{"compound": "HfCoSi", "space_group": "F4̄3m, cubic", "system": "using the VCoSi cell parameters", "method": "r²SCAN", "density of states within about 0.2 eV of the Fermi energy [states/eV per atom]": 0.950, "Fermi-surface average of vF [10⁵ m/s]": 2.150, "spin polarisation of the electronic states near the Fermi level [%]": -44.27, "largest atomic spin magnetic moment [Bohr magnetons]": 0.436}